First-principles data

PBE0 run on SrCaAsCl [Pmmm, No. 47] finished: calculated E_g (direct) = 1.396 eV